First-principles data

We ran LAK on r²SCAN geometries on an In atom (bonded to 6 O; 2.66 Å from the defect) at interstitial H (charge +1; as a hydroxyl; nearest metals Zn at 2.4 Å, In at 2.6 Å, In at 2.7 Å, In at 2.8 Å and In at 2.8 Å) in amorphous InGaZnO4 (cooled at 3 K/ps) (remark: such values missed their lab check, which had only other elements; a learned potential made the glass) and found that its C_Q(¹¹⁵In) is -176 MHz.